Simulation summary

An O atom (bonded to 2 In and 2 Zn; 3.67 Å from the defect) at interstitial H (charge -1; as H on metal; nearest metals Zn at 1.6 Å, Zn at 1.7 Å, In at 3.3 Å, Zn at 3.5 Å and In at 3.6 Å) in amorphous indium zinc oxide with an atomic In:Zn ratio of 1:1 was studied in r²SCAN (remark: not checked against measurements; a learned potential made the glass; usually not the lowest form at this charge; without the cell's charged background, about 0.2 eV higher per unit of positive charge; with the core hole its sign may differ), where its O 1s BE shift (initial state only) vs. mean O BE of the defect-free film equals 0.28 eV and its initial-state O 1s core-level binding energy shift relative to the same atom in the defect-free structure equals -0.12 eV.

Within r²SCAN, an O atom (of a hydroxyl; neighbours Zn at 2.06 Å (which has 4 O), In at 2.08 Å (5 O), Zn at 2.26 Å (5 O); H at 1.039 Å; 1.04 Å from the defect) at an O vacancy holding two H (charge +2; as one H on metal and a hydroxyl; the missing O was bonded to 3 In and 1 Zn; nearest metals In at 2.0 Å, Zn at 2.3 Å, In at 2.4 Å, In at 2.8 Å and Zn at 2.8 Å) in amorphous oxide with a metal composition of In:Ga:Zn = 2:1:3 (remark: not checked against measurements; a learned potential made the glass; without the cell's charged background, about 0.2 eV higher per unit of positive charge; with the core hole its sign may differ) is found to have an O 1s BE shift (initial state only) vs. mean O BE of the defect-free film of 0.64 eV and an initial-state O 1s core-level binding energy shift relative to the same atom in the defect-free structure of 0.89 eV.

An O atom (bonded to 1 In, 1 Ga and 2 Zn; 3.04 Å from the defect) at an O vacancy holding one H (charge -1; as H on metal; the missing O was bonded to 1 In, 1 Ga and 1 Zn; nearest metals In at 1.8 Å, Zn at 2.1 Å, Ga at 2.3 Å, In at 3.2 Å and In at 3.3 Å) in amorphous oxide with a metal composition of In:Ga:Zn = 2:3:1 was studied in r²SCAN (remark: not checked against measurements; a learned potential made the glass; it may ionize in a larger cell; metals trap two of the electrons, and in HSE06 such forms are almost never as stable as charge +1; includes a lasting rearrangement of the glass; without the cell's charged background, about 0.2 eV higher per unit of positive charge; with the core hole its sign may differ), where its O 1s BE shift (initial state only) vs. mean O BE of the defect-free film equals -0.32 eV and its initial-state O 1s core-level binding energy shift relative to the same atom in the defect-free structure equals -0.21 eV.

Within r²SCAN, an O atom (neighbours Ga at 1.85 Å (which has 4 O), Ga at 2.08 Å (5 O), In at 2.12 Å (5 O); 2.16 Å from the defect) at an O vacancy (charge +2; the missing O was bonded to 1 In and 3 Ga; nearest metals In at 2.0 Å, Ga at 2.3 Å, Ga at 2.3 Å, Ga at 2.6 Å and Ga at 3.4 Å) in amorphous oxide with a metal composition of In:Ga:Zn = 1:2:1 (remark: not checked against measurements; a learned potential made the glass; includes a lasting rearrangement of the glass; without the cell's charged background, about 0.2 eV higher per unit of positive charge; with the core hole its sign may differ) is found to have an O 1s BE shift (initial state only) vs. mean O BE of the defect-free film of 0.63 eV and an initial-state O 1s core-level binding energy shift relative to the same atom in the defect-free structure of 0.57 eV.